First-principles data

hexagonal CsBaSb (P63/mmc)
functional: r2SCAN meta-GGA
minimum directional electron effective mass: 0.25 m_e
electron effective mass in the heaviest direction: 0.38 m_e
electron DOS mass: 0.51 m_e
energy of the next band above the CBM at the same k-point, relative to the CBM: 0.28 eV
smallest splitting between the lowest and next conduction bands near the conduction band minimum: 0.19 eV
magnitude of the exchange splitting of the conduction band edge: 0.00 eV

trigonal In2TeSe2 (P3m1)
functional: r2SCAN meta-GGA
minimum directional electron effective mass: 0.14 m_e
electron effective mass in the heaviest direction: 0.15 m_e
electron DOS mass: 0.14 m_e
energy of the next band above the CBM at the same k-point, relative to the CBM: 1.71 eV
smallest splitting between the lowest and next conduction bands near the conduction band minimum: 1.59 eV
hole effective mass in the lightest direction: 0.99 m_e

hexagonal LiSrSb (P-62m)
functional: r2SCAN meta-GGA
minimum directional electron effective mass: 0.132 m_e
electron effective mass in the heaviest direction: 1.064 m_e
electron DOS mass: 0.509 m_e
energy of the next band above the CBM at the same k-point, relative to the CBM: 1.19 eV
hole effective mass in the lightest direction: 0.154 m_e
m_h* along the heaviest direction: 0.688 m_e

trigonal CuScTe2 (P3m1)
functional: a calculation of effective masses (r²SCAN on HSE06's structure, without spin-orbit coupling)
minimum directional electron effective mass: 0.66 m_e
electron effective mass in the heaviest direction: 0.91 m_e
electron DOS mass: 2.08 m_e
energy of the next band above the CBM at the same k-point, relative to the CBM: 1.17 eV
smallest splitting between the lowest and next conduction bands near the conduction band minimum: 1.02 eV
mean hole effective mass m_h*: 0.40 m_e

cubic Ag3TaTe4 (P-43m)
functional: a calculation of effective masses (r²SCAN on HSE06's structure, without spin-orbit coupling)
minimum directional electron effective mass: 1.18 m_e
electron effective mass in the heaviest direction: 1.18 m_e
electron DOS mass: 2.47 m_e
energy of the next band above the CBM at the same k-point, relative to the CBM: 0.43 eV
smallest splitting between the lowest and next conduction bands near the conduction band minimum: 0.24 eV
mean hole effective mass m_h*: 0.63 m_e

monoclinic Hg2GeSe2S2 (P21)
functional: r2SCAN meta-GGA
minimum directional electron effective mass: 0.15 m_e
electron effective mass in the heaviest direction: 0.16 m_e
electron DOS mass: 0.15 m_e
energy of the next band above the CBM at the same k-point, relative to the CBM: 1.39 eV
smallest splitting between the lowest and next conduction bands near the conduction band minimum: 1.27 eV
hole effective mass in the lightest direction: 0.62 m_e

orthorhombic Ca5Sb2O2 (Pbam)
functional: r2SCAN meta-GGA
minimum directional electron effective mass: 0.28 m_e
electron effective mass in the heaviest direction: 0.94 m_e
electron DOS mass: 0.41 m_e
energy of the next band above the CBM at the same k-point, relative to the CBM: 0.15 eV
smallest splitting between the lowest and next conduction bands near the conduction band minimum: 0.10 eV
magnitude of the exchange splitting of the conduction band edge: 0.00 eV

RbAu (Pm-3m)
functional: DFT (PBE)
minimum directional electron effective mass: 0.27 m_e
electron effective mass in the heaviest direction: 0.27 m_e
electron DOS mass: 0.70 m_e
energy of the next band above the CBM at the same k-point, relative to the CBM: 4.34 eV
smallest splitting between the lowest and next conduction bands near the conduction band minimum: 4.20 eV
hole effective mass in the lightest direction: 0.23 m_e

orthorhombic CrSeCl (Pmmn)
functional: r2SCAN meta-GGA
minimum directional electron effective mass: 0.23 m_e
electron effective mass in the heaviest direction: 14.05 m_e
electron DOS mass: 2.08 m_e
energy of the next band above the CBM at the same k-point, relative to the CBM: 0.19 eV
smallest splitting between the lowest and next conduction bands near the conduction band minimum: 0.00 eV
hole effective mass in the lightest direction: 0.27 m_e

orthorhombic ReAlSi (Imm2)
functional: r2SCAN meta-GGA
minimum directional electron effective mass: 0.40 m_e
electron effective mass in the heaviest direction: 0.76 m_e
electron DOS mass: 1.06 m_e
energy of the next band above the CBM at the same k-point, relative to the CBM: 1.79 eV
smallest splitting between the lowest and next conduction bands near the conduction band minimum: 0.66 eV
hole effective mass in the lightest direction: 0.19 m_e

orthorhombic Ba2TeO4 (Fmm2)
functional: r2SCAN meta-GGA
minimum directional electron effective mass: 0.38 m_e
electron effective mass in the heaviest direction: 0.72 m_e
electron DOS mass: 0.55 m_e
energy of the next band above the CBM at the same k-point, relative to the CBM: 1.22 eV
smallest splitting between the lowest and next conduction bands near the conduction band minimum: 1.11 eV
hole effective mass in the lightest direction: 2.18 m_e

monoclinic SrYInTe3 (C2/m)
functional: a calculation of effective masses (r²SCAN on HSE06's structure, without spin-orbit coupling)
minimum directional electron effective mass: 0.24 m_e
electron effective mass in the heaviest direction: 1.95 m_e
electron DOS mass: 0.72 m_e
energy of the next band above the CBM at the same k-point, relative to the CBM: 0.77 eV
smallest splitting between the lowest and next conduction bands near the conduction band minimum: 0.42 eV
mean hole effective mass m_h*: 0.36 m_e

rhombohedral BP (R3m)
functional: r2SCAN meta-GGA
minimum directional electron effective mass: 0.243 m_e
electron effective mass in the heaviest direction: 1.183 m_e
electron DOS mass: 1.574 m_e
energy of the next band above the CBM at the same k-point, relative to the CBM: 1.15 eV
hole effective mass in the lightest direction: 0.359 m_e
m_h* along the heaviest direction: 0.617 m_e
lab value: BP (zincblende, F-43m): electron mass 0.67 m_e (300 K)

chalcopyrite ZnGeAs2
functional: r2SCAN meta-GGA
minimum directional electron effective mass: 0.05 m_e
electron effective mass in the heaviest direction: 0.05 m_e
electron DOS mass: 0.05 m_e
energy of the next band above the CBM at the same k-point, relative to the CBM: 0.89 eV
smallest splitting between the lowest and next conduction bands near the conduction band minimum: 0.81 eV
hole effective mass in the lightest direction: 0.27 m_e
lab value: hole mass 0.4 m_e (chalcopyrite)

1T-PtS2 (P-3m1)
functional: r²SCAN+rVV10
minimum directional electron effective mass: 0.34 m_e
electron effective mass in the heaviest direction: 0.36 m_e
electron DOS mass: 1.17 m_e
energy of the next band above the CBM at the same k-point, relative to the CBM: 1.01 eV
smallest splitting between the lowest and next conduction bands near the conduction band minimum: 0.88 eV
hole effective mass in the lightest direction: 0.74 m_e

monoclinic SbAsOS2 (P21/c)
functional: r2SCAN meta-GGA
minimum directional electron effective mass: 0.28 m_e
electron effective mass in the heaviest direction: 28.08 m_e
electron DOS mass: 1.90 m_e
energy of the next band above the CBM at the same k-point, relative to the CBM: 0.02 eV
smallest splitting between the lowest and next conduction bands near the conduction band minimum: 0.00 eV
magnitude of the exchange splitting of the conduction band edge: 0.00 eV

rhombohedral MgCl2 (R-3m)
functional: DFT (PBE)
minimum directional electron effective mass: 0.394 m_e
electron effective mass in the heaviest direction: 0.562 m_e
electron DOS mass: 0.437 m_e
energy of the next band above the CBM at the same k-point, relative to the CBM: 1.62 eV
hole effective mass in the lightest direction: 2.292 m_e
m_h* along the heaviest direction: 6.136 m_e

orthorhombic ScSI (Pmmn)
functional: r2SCAN meta-GGA
minimum directional electron effective mass: 1.29 m_e
electron effective mass in the heaviest direction: 5.28 m_e
electron DOS mass: 6.61 m_e
energy of the next band above the CBM at the same k-point, relative to the CBM: 0.02 eV
smallest splitting between the lowest and next conduction bands near the conduction band minimum: 0.00 eV
hole effective mass in the lightest direction: 0.22 m_e

orthorhombic AuAlSe2 (Ibam)
functional: r²SCAN+D4
minimum directional electron effective mass: 0.30 m_e
electron effective mass in the heaviest direction: 0.44 m_e
electron DOS mass: 0.51 m_e
energy of the next band above the CBM at the same k-point, relative to the CBM: 0.21 eV
smallest splitting between the lowest and next conduction bands near the conduction band minimum: 0.08 eV
hole effective mass in the lightest direction: 0.16 m_e

rhombohedral In2S3 (R3m)
functional: r2SCAN meta-GGA
minimum directional electron effective mass: 0.19 m_e
electron effective mass in the heaviest direction: 0.20 m_e
electron DOS mass: 0.19 m_e
energy of the next band above the CBM at the same k-point, relative to the CBM: 1.99 eV
smallest splitting between the lowest and next conduction bands near the conduction band minimum: 1.91 eV
hole effective mass in the lightest direction: 1.18 m_e

cubic Rb2Sn2Te3 (I213)
functional: DFT (PBE)
minimum directional electron effective mass: 0.89 m_e
electron effective mass in the heaviest direction: 0.89 m_e
electron DOS mass: 3.07 m_e
energy of the next band above the CBM at the same k-point, relative to the CBM: 0.31 eV
smallest splitting between the lowest and next conduction bands near the conduction band minimum: 0.00 eV
hole effective mass in the lightest direction: 0.92 m_e

orthorhombic BiI2Br (Pnma)
functional: r²SCAN+D3
minimum directional electron effective mass: 0.27 m_e
electron effective mass in the heaviest direction: 3.87 m_e
electron DOS mass: 1.97 m_e
energy of the next band above the CBM at the same k-point, relative to the CBM: 0.15 eV
smallest splitting between the lowest and next conduction bands near the conduction band minimum: 0.00 eV
hole effective mass in the lightest direction: 0.59 m_e

hexagonal CaIn2P2 (P63/mmc)
functional: r2SCAN meta-GGA
minimum directional electron effective mass: 0.22 m_e
electron effective mass in the heaviest direction: 0.34 m_e
electron DOS mass: 0.60 m_e
energy of the next band above the CBM at the same k-point, relative to the CBM: 0.32 eV
smallest splitting between the lowest and next conduction bands near the conduction band minimum: 0.16 eV
magnitude of the exchange splitting of the conduction band edge: 0.00 eV

rhombohedral LiMg4BiSb2 (R-3m)
functional: r2SCAN meta-GGA
minimum directional electron effective mass: 0.23 m_e
electron effective mass in the heaviest direction: 0.44 m_e
electron DOS mass: 1.03 m_e
energy of the next band above the CBM at the same k-point, relative to the CBM: 0.21 eV
smallest splitting between the lowest and next conduction bands near the conduction band minimum: 0.00 eV
hole effective mass in the lightest direction: 0.14 m_e

rhombohedral BiIrBr6 (R3)
functional: r2SCAN meta-GGA
minimum directional electron effective mass: 1.66 m_e
electron effective mass in the heaviest direction: 2.42 m_e
electron DOS mass: 6.01 m_e
energy of the next band above the CBM at the same k-point, relative to the CBM: 0.46 eV
smallest splitting between the lowest and next conduction bands near the conduction band minimum: 0.17 eV
hole effective mass in the lightest direction: 5.44 m_e

3R-ZrCl2
functional: a calculation of effective masses (r²SCAN on HSE06+D3's structure, without spin-orbit coupling)
minimum directional electron effective mass: 0.75 m_e
electron effective mass in the heaviest direction: 0.85 m_e
electron DOS mass: 2.52 m_e
energy of the next band above the CBM at the same k-point, relative to the CBM: 1.17 eV
smallest splitting between the lowest and next conduction bands near the conduction band minimum: 0.62 eV
mean hole effective mass m_h*: 0.68 m_e

monoclinic ordered GeAs0.75P1.25 (Cm)
functional: r2SCAN meta-GGA
minimum directional electron effective mass: 0.38 m_e
electron effective mass in the heaviest direction: 1.31 m_e
electron DOS mass: 3.62 m_e
energy of the next band above the CBM at the same k-point, relative to the CBM: 0.41 eV
smallest splitting between the lowest and next conduction bands near the conduction band minimum: 0.06 eV
hole effective mass in the lightest direction: 0.58 m_e

rhombohedral LiBeSb (R3m)
functional: r²SCAN+rVV10
minimum directional electron effective mass: 0.29 m_e
electron effective mass in the heaviest direction: 1.19 m_e
electron DOS mass: 2.49 m_e
energy of the next band above the CBM at the same k-point, relative to the CBM: 0.38 eV
smallest splitting between the lowest and next conduction bands near the conduction band minimum: 0.25 eV
magnitude of the exchange splitting of the conduction band edge: 0.00 eV

rhombohedral B3AsP2 (R3m)
functional: r2SCAN meta-GGA
minimum directional electron effective mass: 0.257 m_e
electron effective mass in the heaviest direction: 1.108 m_e
electron DOS mass: 2.398 m_e
energy of the next band above the CBM at the same k-point, relative to the CBM: 0.87 eV
hole effective mass in the lightest direction: 0.32 m_e
m_h* along the heaviest direction: 0.624 m_e

alpha-SnS (Pnma)
functional: r2SCAN meta-GGA
minimum directional electron effective mass: 0.19 m_e
electron effective mass in the heaviest direction: 0.31 m_e
electron DOS mass: 0.36 m_e
energy of the next band above the CBM at the same k-point, relative to the CBM: 0.00 eV
smallest splitting between the lowest and next conduction bands near the conduction band minimum: 0.00 eV
hole effective mass in the lightest direction: 0.22 m_e
lab value: electron mass 0.45 m_e (density-of-states, approximate), hole mass 0.95 m_e (orthorhombic, density-of-states)

alpha-MnTe (P63/mmc)
functional: a calculation of effective masses (r²SCAN on HSE06's structure, without spin-orbit coupling)
minimum directional electron effective mass: 0.60 m_e
electron effective mass in the heaviest direction: 1.66 m_e
electron DOS mass: 3.95 m_e
energy of the next band above the CBM at the same k-point, relative to the CBM: 1.13 eV
smallest splitting between the lowest and next conduction bands near the conduction band minimum: 0.73 eV
mean hole effective mass m_h*: 0.30 m_e
lab value: hole mass 0.47 m_e (hexagonal, 5e+19 carriers per cm³, 77 to 240 K, p-type, from thermopower)

rhombohedral Ba2BiPaO6 (R-3)
functional: r2SCAN meta-GGA
remark: or more
minimum directional electron effective mass: 50 m_e
electron effective mass in the heaviest direction: 50 m_e